harmonic transition-state theory on r2SCAN+rVV10//rev-vdW-DF2 gives the loss of one O atom from adsorbed HCOOH to the Mo(321) surface, leaving CHOH* and O*, at a CO precoverage of 9.0 per nm² (1.11 nm² cell) (remark: the same calculation in rev-vdW-DF2 missed its lab check on clean surfaces' barriers; the layer has a lower arrangement that the search missed; the barrier may be too high, as the path starts above the reactants' lowest state; the layer rearranges into a higher form than its reference, and a lower one may exist; the search may have missed a lower arrangement of the layer; any barrier to entering the layer is left out) a common logarithm of the reaction probability per surface collision from the gas phase at 300 °C, layer blocking not included of -0.1.